According to B3LYP-D4/C-PCM, transition state 1 of aqueous acid hydrolysis by H₃O⁺ cleaving the Ge-Se bond of GeH₂(OH)-SeGeH₃, modelling GeSe (3 further explicit waters, etchant at 1 mol/L, associative path; at this point: 4 H transfers) has a Ge-Se bond distance (bond to the leaving group) of 2.482 Å and an imag. freq. (abs. value) of 37 cm-1.